Compound; Space group; Case; Method; Remark; Result
the reaction RuCl4* → RuCl3* + Cl* on Ru(0001) precovered with 5.9 Cl per nm²; -; 1.02 nm² cell; RPBE//rev-vdW-DF2; "the barrier may be too high, as the path starts above the reactants' lowest state; any barrier to entering the layer is left out; only an estimate, as no saddle converged"; energy of the transition state relative to the gas-phase reactant 0.33 eV
InP; F-43m; ordered alloy with B on 1 of 8 In sites, neutral In7BP8 cell of symmetry F-43m, in tension along [111], other stresses relaxed; DFT-r2SCAN; -; "transverse strain (perpendicular to the load and to [1-10], at 1% tensile strain) -0.2 %; transverse strain (perpendicular to the load and to [1-10], at 2.5% tensile strain) -0.5 %; transverse strain (perpendicular to the load and to [1-10], at 3.8% tensile strain) -0.8 %; transverse strain (perpendicular to the load and to [1-10], at 4.4% tensile strain) -0.9 %; transverse strain (perpendicular to the load and to [1-10], at 5% tensile strain) -1.0 %"
anatase TiO2; I41/amd; Al on Ti's site next to interstitial H, charge +1, spin 1/2, about Cs symmetry, nucleus: O with 1 Al at 1.92 Å and 2 Ti at 1.92 to 1.97 Å, 2.63 Å from the atom with the most spin, mean of 2 alike; DFT-HSE06; a lower, rearranged state exists; "isotropic ¹⁷O hyperfine coupling a -10.3 MHz; axial ¹⁷O hyperfine coupling b (A∥ = a + 2b) -6.38 MHz; quadrupole coupling eQVzz/h of ¹⁷O -1.65 MHz; field-gradient asymmetry η 0.32; net spin on the atom (in its Voronoi cell) 0.036 electrons; net s spin on the atom (in its PAW sphere) 0.002 electrons"
diamond cubic Si; Fd-3m; Zn on Si's site next to interstitial Co, net spin 1 μB at charge 0 and 2 μB at charge -1; DD-r2SCAN; the spin is unsure; "mass-weighted displacement ΔQ between the charge states (0/-1) 1.46 amu^½ Å; largest displacement of an atom between the charge states (0/-1) 0.10 Å"
monoclinic ZrO₂; P2₁/c; substitutional Pt impurity at the Zr site, charge -3, spin 1/2, about C1 symmetry, nucleus: O with 2 Zr at 1.98 to 2.09 Å and 1 Pt at 2.02 Å, 2.02 Å from the atom with the most spin; DFT-HSE06; this charge is never the stable one; "principal ¹⁷O hyperfine value (smallest in size) -19.6 MHz; principal ¹⁷O hyperfine value (middle in size) -20.2 MHz; principal ¹⁷O hyperfine value (largest in size) -27.3 MHz; core-polarization part of the isotropic ¹⁷O hyperfine coupling 1.07 MHz"
surface reaction Mo(NH₂)(PF₃)(ads) → Mo(PF₃)(ads) + NH₂(ads) on Mo/N-terminated β-Mo₂N(001); -; -; r2SCAN+rVV10//rev-vdW-DF2; "the same calculation in rev-vdW-DF2 missed its lab check; only an estimate, as no saddle converged; the top lies below the separated reactants or products"; activation barrier from the adsorbed reactant 0.30 eV
N1 Ta1; P-62m; substitutional Re impurity at the Ta site, the lowest of the inequivalent sites; DFT-r2SCAN; "not checked against measurements; may not be converged with the cell's size"; solution energy (against bulk Re and bulk Ta) 3.33 eV
bare diamond(100), with symmetric dimers (2×1); -; "surface C atom (bonded to 3 C, and to Hf of the adsorbate; 0.1 Å above the adsorbate-free surface's top heavy atom) beside reacted Hf(NMe2)4 (split into C8H23HfN4 (on C) and H (on C)), coverage 0.99 per nm²"; r2SCAN ΔSCF on r2SCAN+rVV10 geometries; "its lab check passed, but had no case like this; other products may be lower"; "core-level C 1s binding energy (from the vacuum level of the adsorbate-free surface, calibrated to one measured line) 288.82 eV; core-level C 1s binding-energy shift (relative to the substrate's own line) -2.13 eV; initial-state part of the C 1s shift (relative to the substrate's own line) -1.83 eV; final-state (screening) part of the C 1s shift (relative to the substrate's own line) -0.30 eV"